(100)-oriented VTiO4 surface (space group Cmmm), 9.6 Å thin film | PBEsol (remark: doubtful: it includes the strain energy of another functional's geometry) | surface formation energy: 0.8 J/m2
rock-salt TiN (space group Fm-3m), (001) surface, 16.8 Å film | PBEsol | surface formation energy: 1.4 J/m2
(100)-oriented NiCoHfSi2 surface (space group I-4m2), 7.4 Å thin film | WC (remark: doubtful: it includes the strain energy of another functional's geometry) | surface formation energy: 2.5 J/m2
(11-20)-oriented IrLi surface (space group P-6m2), 7.9 Å thin film | RPBE (remark: doubtful: it includes the strain energy of another functional's geometry) | surface formation energy: 1.7 J/m2